With r²SCAN on HSE06 geometries, we obtain for silicon-site vanadium neighboring a carbon interstitial in 4H-silicon carbide (4H polytype, charge +1, spin 1, on the quasi-cubic site of Si, about C3v symmetry, nucleus: V with 5 C at 1.75 to 2.24 Å and 3 Si at 2.58 Å, part of the defect and with the most spin) (remark: transition-metal guests' couplings missed their lab check; the ground state is unsure; the orbital term is left out, and may be large) a dipolar ⁵¹V hyperfine coupling T (A∥ = a<sub>iso</sub> + 2T) of 4.31 MHz. With DD-PBE0 on HSE06 geometries, we obtain for boron-site vanadium in cubic boron nitride (space group F-43m) (charge +1, spin 1/2, about D2d symmetry, nucleus: V with 4 N at 1.79 Å, part of the defect and with the most spin) (remark: transition-metal guests' couplings missed their lab check; the orbital term is left out, and may be large) a dipolar ⁵¹V hyperfine coupling T (A∥ = a<sub>iso</sub> + 2T) of -101 MHz.